DFT results

compound	space group	system	functional	result	measured
LaTaO4	C2/m	(110) surface, 7.7 Å film	HSEsol	theoretical VBM–CBM gap 5.7 eV	-
rock-salt NaCl	Fm-3m	(001) surface, 11.2 Å film	DFT-LDA	VBM depth below vacuum 6.6 eV	NaCl (Fm-3m): ionisation energy 9 eV
orthorhombic PtAgCuZn	Pmm2	neutral Zn vacancy, 32-atom host supercell, chemical potentials taken from the elemental phases	MACE-MPA-0 (machine-learned potential)	formation energy 1.1 eV	-
monoclinic lanthanum disilicate (La2Si2O7)	P21/m	substitutional Bi impurity at the Si site (site 2 of 2), 25% Bi doping	r2SCAN meta-GGA	lattice parameter a 5.193 Å; b-axis length 8.905 Å; lattice parameter c 7.599 Å; average distance from the dopant site to its 4 nearest neighbors 2.094 Å; ΔV/V (per-atom volumes) 3.542 %	-
hexagonal Ti2Ga	P63/mmc	(10-10) surface, 11.6-Å-thick slab	PET-OMat-S (machine-learned potential)	surface formation energy 2.0 J/m²	-
orthorhombic W2GeSi3	Amm2	(010) surface, 9.2-Å-thick slab	r2SCAN meta-GGA	theoretical VBM–CBM gap 0.0 eV	-
tetragonal hafnium titanate (HfTiO4)	P-421m	-	GGA-PBEsol	theoretical widest DOS gap near the Fermi level E_F 2.328 eV; theoretical gap between the highest occupied and lowest unoccupied levels 2.328 eV	HfTiO4 (orthorhombic, Pbcn): optical gap 3.42 eV (film, annealed, indirect allowed transition, XPS Hf:Ti 0.38:0.62, optical absorption)
CaC2-type LuC2	I4/mmm	(100) surface, 7.0 Å film	GGA-PBEsol	mean NN distance 1.664 Å; height difference between the highest and lowest nuclei in the film 5.486 Å; minimum nearest-neighbour distance 1.290 Å	-